Crystal	Symmetry	Case	Theory	Remark	Result
WMo<sub>3</sub>STe<sub>7</sub>	P1	chlorine on the tellurium site (Cl<sub>Te</sub>) (site 7 of 7), 1 of 28 replaced	r2SCAN+rVV10	-	a-axis length 3.481 Å; b-axis length 6.016 Å; lattice parameter c 14.49 Å; average distance from the dopant site to its 3 nearest neighbors 2.481 Å; ΔV<sub>atom</sub>/V<sub>atom</sub> -1.011 %
Zr<sub>3</sub>NbS<sub>8</sub>	R-3m	ultrathin sheet, 2 layers thick	HSE06 hybrid DFT	-	computed bandgap energy 0.00 eV
Sc<sub>2</sub>GaAlN<sub>4</sub>	C2/m	(010) slab, film 4.6 angstroms in thickness	r2SCAN+SOC	-	E<sub>vac</sub> − E<sub>CBM</sub> 3.01 eV
UVMoO<sub>6</sub>	Cm	-	r2SCAN meta-GGA	-	largest single-site spin moment (m<sub>max</sub>) 1.677 μB
LaZnSi	P-6m2	gold on the zinc site (Au<sub>Zn</sub>), 1 of 8 replaced	DFT-LDA	doubtful: it includes the strain energy of another functional's geometry	ΔE<sub>sub</sub> -0.57 eV
InAlTe3	P21/c	-	HSE03	-	computed direct band gap 1.310 eV
PbCd<sub>3</sub>S<sub>4</sub>	Pm	bromine on the sulfur site (Br<sub>S</sub>) (next to 3 Cd), 1 of 16 replaced	HSE06 hybrid DFT	-	computed max. energy gap near E<sub>F</sub> 1.745 eV; computed HOMO-LUMO gap 0.000 eV
Sc<sub>6</sub>Zr<sub>3</sub>SO<sub>2</sub>	C2/m	-	mBEEF	-	enthalpy of formation -1.27 eV atom⁻¹
AlPS4	C2/m	sheet, 1 layer	HSE06+D3	-	ionization potential (IP) 6.90 eV
Ta<sub>2</sub>Mo<sub>4</sub>B<sub>3</sub>C	Amm2	-	rSCAN	-	electronic density of states near the Fermi level (within about 0.4 eV) 0.503 states/eV per atom
Ti4Mo3	C2/m	-	r2SCAN meta-GGA	-	mean atomic volume 16.1 Å3/atom
Cu<sub>2</sub>ZnGeTe<sub>4</sub>	I-42m	niobium on the germanium site (Nb<sub>Ge</sub>), 1 of 5 replaced	HSE06 hybrid DFT	-	ΔE<sub>sub</sub> 0.25 eV
Cd<sub>2</sub>Ge<sub>2</sub>PAs<sub>3</sub>	C2	silicon on the arsenic site (Si<sub>As</sub>) (site 1 of 2), 1 of 12 replaced	MGGAC	-	computed max. energy gap near E<sub>F</sub> 0.878 eV; computed HOMO-LUMO gap 0.270 eV
YPt<sub>2</sub>Al	R-3m	(11-20) slab, film 6.5 angstroms in thickness	optB88-vdW	-	electron work function 3.94 eV
MgPdAu<sub>6</sub>	Fmmm	-	PET-OMAD-S (machine-learned potential)	-	isotropic shear modulus μ (Hill approximation) 35.01 GPa; VRH-averaged elastic modulus E 97.55 GPa; Voigt-Reuss-Hill Poisson ratio ν<sub>VRH</sub> 0.393; longitudinal acoustic velocity (polycrystalline average) 3.474 km s⁻¹; v<sub>t</sub> (polycrystal) 1.458 km s⁻¹; Debye temperature from elastic wave velocities 192.7 K
β-BiFeO3	Pnma	(001) surface, 10.7 Å film	HSE06 hybrid DFT	not the ground state; doubtful	computed bandgap energy 1.66 eV